First-principles data

Ba3Pd2P2 (space group Immm) was studied in r2SCAN+rVV10, where its absorptive part of the interband relative permittivity at 3 eV equals 9.3 and its absorptive part of the interband relative permittivity at 5 eV equals 6.1.

Ti2Ni2InSb (space group I-42d) was studied in r2SCAN, where its average volume per atom equals 17.1 Å3/atom.

Within r2SCAN, Pt2Ge (space group Pnma) is found to have a ħω_p of 4.52 eV, a vF,rms of 7.53 ×10⁵ m/s, an electrical resistivity times electron MFP of 18.9 ×10⁻¹⁶ Ω m², a lowest plasma frequency ωp of 4.24 eV, a maximum Drude plasma frequency of 5.00 eV and a best-axis ρλ of 15.8 ×10⁻¹⁶ Ω m².

ordered CuGa0.5Al0.5SeS (space group C2) was studied in r2SCAN, where its abs(CQ) for S equals 10.3 MHz and its maximum sulfur nuclear quadrupole resonance (NQR) frequency equals 5.93 MHz.